| Compound | Symmetry | Case | Theory | Remark | Result |
|---|---|---|---|---|---|
| Mn5Ir | P-62m, hexagonal | Zn_Mn (next to 2 Ir and 10 Mn), 1-in-30 replacement | HSE06 | doubtful: the reference from which the result counts may be unsound | substitutional energy -1.65 eV |
| In2Al3P3As2 (010) | Cm, monoclinic | 4.0-Å-thick slab | SOGGA | - | electron affinity 3.63 eV |
| Ag2VAsO6 | P-1 | Nb substituting for V, 1 in 4 | B3LYP | - | calculated maximum gap around the Fermi energy 3.155 eV; calculated HOMO-LUMO energy gap ΔE_HL 3.155 eV |
| Zr4Au3In | P4/mmm, tetragonal | In_Zr×, 32-atom cell, chemical potentials of the pure elements | PET-OMAD-S (machine-learned potential) | - | E_form 0.61 eV |
| Cd2SeTe (110) | Pmn21, orthorhombic | 8.0-Å-thick slab | r²SCAN | - | VBM depth below vacuum 5.62 eV |
| In4PAs3 | Pmn21 | (100) surface, 4.3 Å film | HSE06 | - | mean nearest-neighbour distance 2.553 angstrom; z_max − z_min of the slab's atomic positions 2.785 angstrom; minimum interatomic distance 2.484 angstrom |
| Cr2TeO6 | - | (001) film, ≈9 Å thick, O → S substitution at the outermost O sites | HSE06 | - | VBM depth below vacuum 6.32 eV |
| Pt2Ni2GeSi | P4mm, tetragonal | Co_Ni, 1-in-8 replacement | HSE06 | - | average DOS within approximately ±0.4 eV of the Fermi level 0.123 states/eV per atom |